compound  symmetry  case  theory  remark  result
clean Co(0001) surface  -  surface Co atom (bonded to H and 9 Co; level with the adsorbate-free surface's top heavy atom; one of 2 alike) beside the adsorbed product of the step BH3 → BH2* + H*, adsorbate coverage of 1.19 per nm²  RPBE ΔSCF on r2SCAN+rVV10 geometries  its lab check passed, but had no case like this; the product may have lower forms; about the mean of a spin-split line  Co 2p3/2 chemical shift referenced to the substrate's own Co 2p3/2 line -0.13 eV
bare TiN(100)  -  surface Ti atom (bonded to 5 N, and to N of the adsorbate; 0.4 Å above the adsorbate-free surface's top heavy atom) beside intact adsorbed NH, coverage 0.86 per nm²  PBEsol ΔSCF on r2SCAN+rVV10 geometries  its lab check passed, but had no case like this; its calibration, in a metal, may not carry over; a bond of the surface opens  BE(Ti 2p3/2) relative to the Fermi edge with single-line experimental calibration 454.98 eV
WC  P-6m2  P trapped at a vacancy of W  PBEsol on rescaled r2SCAN geometries  not checked against measurements; the small cell strains the interstitial, raising its energy  base-10 logarithm of the number of vacancies per host atom needed to bind half of the phosphorus atoms at 100 °C -97.5; base-10 logarithm of the number of vacancies per host atom needed to bind half of the phosphorus atoms at 400 °C -54.3; base-10 logarithm of the number of vacancies per host atom needed to bind half of the phosphorus atoms at 800 °C -34.3
product complex for the gas-phase ligand-exchange reaction InF3 + SiCl4 → InClF2 + SiCl3F  -  total electron spin 0  PW6B95-D3(BJ)//ωB97X-D3(BJ)  not checked against measurements  H(298 K) − ΣH(free reactants, 298 K) -148.7 kJ/mol
interstitial O near the interface of orthorhombic Hf0.5Zr0.5O2(100) on amorphous Al2O3  -  4.4 Å into the amorphous Al2O3 from interface 1, bonded to 3 Al at charge 0, bonded to 3 Al at charge -2  HSE  one site in one model; a metastable level; not converged with the cell's size; a charge may be bound only by the small cell; its depth differs with its charge; this method missed its lab check; includes rebonding  vertical trap level above E_V of orthorhombic Hf0.5Zr0.5O2 for charge -1 to -2 4.19 eV; lattice relaxation energy following the vertical -1 → -2 transition 2.06 eV; vertical trap level above E_V of orthorhombic Hf0.5Zr0.5O2 for charge -2 to -1 0.67 eV; lattice relaxation energy following the vertical -2 → -1 transition 1.46 eV; 1D configuration coordinate offset ΔQ, charge states -1/-2 3.4 amu^½ Å
layered hexagonal (held flat) GaN with In on 16.7% of the cation sites  -  clamped to the wurtzite phase's (0001) plane at -1% biaxial strain, one quasi-random Ga40In8N48 cell  r2SCAN+rVV10  -  volume per cation site 23.66 Å³; c/a ratio 1.662; mean in-plane stress (tensile positive) -20.8 GPa
scandium-doped rocksalt Zn0.67Mg0.33O, dopant site fraction 4.17%, compensating cation-vacancy site fraction 2.08%  -  zero pressure, one Zn29Mg16Sc2O48 SQS  r2SCAN+rVV10  -  mean Zn charge state from Bader partitioning, positive for electron loss 1.32 e; mean Mg charge state from Bader partitioning, positive for electron loss 1.75 e; mean Sc charge state from Bader partitioning, positive for electron loss 2.07 e; mean O charge state from Bader partitioning, positive for electron loss -1.47 e
amorphous ternary oxide containing indium and zinc in a mole ratio of 1 to 3  -  In atom (neighbours O at 2.07, 2.10, 2.17 and 2.21 Å; H at 1.82 Å; nearest metal Zn at 3.13 Å; 1.82 Å from the defect) at an O vacancy holding two H (charge 0; as two H on metals; the missing O was bonded to 1 In and 3 Zn; nearest metals In at 2.0 Å, Zn at 2.1 Å, Zn at 2.1 Å, Zn at 2.3 Å and In at 3.3 Å)  HSE06 on r2SCAN geometries  such values missed their lab check, which had only other elements; a learned potential made the glass; the sign means little, as η is near 1  ¹¹⁵In C_Q -186 MHz; η_Q 0.98
amorphous ternary oxide containing indium and zinc in a mole ratio of 1 to 5  -  Zn atom (bonded to 4 O; 2.37 Å from the defect) at interstitial H (charge -1; as a hydroxyl; nearest metals Zn at 2.4 Å, Zn at 2.4 Å, Zn at 2.7 Å, Zn at 2.7 Å and Zn at 3.0 Å)  HSE06 on r2SCAN geometries  such values missed their lab check; a learned potential made the glass; it may ionize in a larger cell; metals trap two of the electrons, and in HSE06 such forms are almost never as stable as charge +1; includes a lasting rearrangement of the glass  C_Q(⁶⁷Zn) -12.3 MHz
pristine wurtzite ZnO(10-10)  -  reaction InMe2* → InMe* + Me* (further dissociation; following InMe3 → InMe2* + Me*; the grafted In is bonded to two O of the surface), 1.34 nm² simulation cell  RPBE//r2SCAN+rVV10  not checked against measurements  energy of the products relative to the reactants 0.33 eV; best-site reaction energy to the product, among the sites sampled 0.40 eV
H impurity in a Σ3 [1-10](112) symmetric tilt boundary of FCC Ir  -  interstitially segregated, 2.76 solute atoms per square nanometre  r2SCAN + Landauer transport  this method missed its lab check on pure metals' clean boundaries; may not be converged; the boundary changed form in its last relaxation  solute contribution to the specific grain boundary resistance -0.031 fΩ m²; Sharvin-corrected specific resistance 0.544 fΩ m²; 1 − T̄ (T̄ = mean electron transmission probability) 52.1 %; Landauer–Büttiker conductance per unit area 0.9574 ×10¹⁵ S/m²
a-Hf2Si2O5N2  -  reaction Si-N + HCl → Si-Cl + H-N of one molecule with one Si-N bond, at one 1.78 Å bond picked for a low product and as typical, with the attacked Si bonded to 3 O and 1 N, and the leaving N to 3 Si at angles of 116° and 120° to the bond  r2SCAN+rVV10  this method missed its lab check on reaction energies; a learned potential made the glass; the search is unsure in glasses with a metal; the molecule falls apart with no barrier  reaction free energy (25 °C, 1 bar of each gas) -0.55 eV; reaction free energy (400 °C, 1 bar of each gas) 0.07 eV; reaction free energy (900 °C, 1 bar of each gas) 0.86 eV
4H-silicon carbide  -  defect pair of an arsenic substitutional on silicon and a silicon monovacancy, both on k sites of Si, spin moment 2 μB in charge state -1 and 1 μB in charge state -2  r2SCAN + one-dimensional multiphonon theory with HSE06 coupling  the spin is unsure; from an extrapolated curve; other routes probably dominate; such values missed their lab check badly, and real capture can be far faster  hole capture cross-section σ_p at 300 K via direct multiphonon emission, defect charge q = -2 before capture 6.1e-24 cm²
surface reaction SiI3N(C(CH3)(NCH(CH3)2))(CH(CH3)2)(ads) → SiI2N(C(CH3)(NCH(CH3)2))(CH(CH3)2)(ads) + I(ads) on CoSi2(110) with Co/Si termination  -  -  harmonic transition-state theory on RPBE//rev-vdW-DF2  further bonds break past the saddle  300 °C reverse rate constant per site at unit coverages, log10(k/s⁻¹) 1.2; log₁₀ of the surface reaction probability per collision from the gas phase at 300 °C -16.6
amorphous SiO2 slab with an areal density of 4.1 OH per nm²  -  etch step (*O)SiF3 + HCl(g) + H2O(g) → *OH + H2O(g) + SiClF3(g) (HCl breaking the last Si-O back bond, with H2O as the proton's relay; once the site has reacted with 2 HF), one Si at the site coordinated before the step to F at 1.56, 1.57 and 1.57 Å and O at 1.60 Å, 1.45 nm² simulation cell  transition-state theory on HSE06-D3(BJ)//r2SCAN+rVV10  r2SCAN+rVV10 missed its lab check on barriers; one patch of a glass that a learned potential made; one site of one small amorphous model; the products lie above the transition state; the surface is metastable, as it has a lower form  log10 of the first-order rate constant in s⁻¹ for reaction of the adsorbed reactant at 25 °C -5.0; log10 of the first-order rate constant in s⁻¹ for reaction of the adsorbed reactant at 250 °C 2.2; log10 of the first-order rate constant in s⁻¹ for reaction of the adsorbed reactant at 600 °C 6.1
zinc-blende GaAs  F-43m  O on As's site next to a vacancy of Ga, net spin 2 μB at charge 0 and 1 μB at charge -1  HSE  such values missed their lab check  effective vibrational quantum ħΩ at charge 0 along the generalized coordinate Q between charge states 0 and -1 10 meV; Franck–Condon shift d_FC in charge state -1, from the geometry of charge state 0 0.23 eV; Huang–Rhys S of the final charge state -1 after a vertical transition at the geometry of charge state 0 18; effective vibrational quantum ħΩ at charge -1 along the generalized coordinate Q between charge states 0 and -1 12 meV; 0 K emission peak width (FWHM) for capture of a CBM electron by the 0 charge state 0.13 eV